wurtzite GaN [No. 186], H<sub>i</sub>–N<sub>i</sub> pair, charge +1, spin 1/2, about C1 symmetry, nucleus: Ga with 4 N at 1.90 to 1.94 Å, 1.92 Å from the atom with the most spin by PBEsol on HSE06 geometries → ⁶⁹Ga nuclear quadrupole coupling eQV_zz/h 21.8 MHz, ∫(ρ↑ − ρ↓) dV over the atom's Voronoi cell -0.002 electrons
beta-Ga<sub>2</sub>O<sub>3</sub> [No. 12], O<sub>i</sub>–O<sub>i</sub> pair, charge -1, spin 1/2, about Ci symmetry, nucleus: Ga with 6 O at 1.92 to 2.08 Å, 4.4 Å from the atom with the most spin, mean of 2 alike by HSE06 (remark: this charge is never the stable one) → ⁶⁹Ga nuclear quadrupole coupling eQV_zz/h 10.8 MHz, EFG asymmetry parameter η 0.66, ∫(ρ↑ − ρ↓) dV over the atom's Voronoi cell 0.001 electrons, spin-up minus spin-down p occupation in the atom's PAW sphere 0.001 electrons, d-projected spin magnetization within the atom's PAW sphere 0.001 electrons